First-principles data

We ran LAK on r2SCAN geometries on a Ga atom (bonded to 4 O at 1.76 to 1.92 Å) in amorphous In-Ga oxide (In:Ga = 1:2) (defect-free, quenched sample 7) (remark: such values missed their lab check; a learned potential made the glass; the sign means little, as η is near 1) and found that its NQCC C_Q for Ga-71 is 19.1 MHz.
When an O vacancy near the interface of amorphous Y2O3 on amorphous SiO2 (5.3 Å into the amorphous Y2O3 from interface 1, at a site bonded to 3 Y) is calculated with hybrid DFT (HSE06) (remark: one site in one model; this method missed its lab check; includes rebonding), the ε_vert(+1→0) − E_VBM(a-Y2O3) is 4.94 eV, the ionic relaxation energy in charge state 0 after a vertical transition from charge state +1 is 0.86 eV, the ε_vert(0→+1) − E_VBM(a-Y2O3) is 3.07 eV, the ionic relaxation energy in charge state +1 after a vertical transition from charge state 0 is 1.00 eV and the mass-weighted displacement ΔQ between charge states +1 and 0 is 6.9 amu^½ Å.